Simulation summary

Stillinger-Weber (force field) gives ordered Cd0.25Hg0.25Zn0.5S [Cm, monoclinic] (remark: without LO-TO splitting) a highest phonon wavenumber at q = 0 (without LO–TO splitting) of 448 1/cm.

PBE gives the B1 niobium(IV) carbide (001) surface (9.0-Å-thick slab) a density of states N(E) averaged over approximately E_F ± 0.2 eV of 0.408 states/eV per atom.

PBE gives the ordered Sc0.5Al0.5N (11-20) surface [P3m1, trigonal] (5.0-Å-thick slab) a computed electronic band gap of 1.8 eV.

MACE-MPA-0 (machine-learned potential) gives ordered GaAs0.25P0.75 [P-43m, cubic] a cell volume per atom of 22 Å3/atom.

LDA predicts that the CuPt-ordered GaAs0.5Sb0.5 (11-20) surface (4.2-Å-thick slab) has an electron affinity χ of 3.9 eV.

PBEsol predicts that ordered Mg0.75Hg0.25F2 [P2/m, monoclinic] has a cell volume per atom of 12 Å3/atom.

rev-vdW-DF2 gives C substituting for N (next to 3 V and 3 Zr) in Zr2VN3 [P-3m1] (1 in 12) (remark: doubtful: it includes the strain energy of another functional's geometry) an energy of substitution of 1.3 eV.

PBEsol predicts that Ta on the Zr site (4-fold site) in Zr3GeO8 [I-42m, tetragonal] (site fraction 1/6) has a net spin magnetic moment per cell of 0.974 Bohr magnetons and a largest on-site spin moment of 0.470 Bohr magnetons.